Computed values

| crystal | space group | system | method | remark | highest phonon wavenumber at q = 0 (without LO–TO splitting) [cm^-1] |
|---|---|---|---|---|---|
| SeO2 | P42/mbc | - | HSE06+D3(BJ) | without LO-TO splitting | 973 |
| AuNa2PO4 | I-42m | constrained to the Na2AgPO4 lattice | PBEsol | without LO-TO splitting | 965 |
| ZnSnSe2 | R3m | - | vdW-DF2 | without LO-TO splitting | 208 |
| Al3Cu2 | P-3m1 | ε_[11-20] = +2%, uniaxial | PBEsol | without LO-TO splitting | 357 |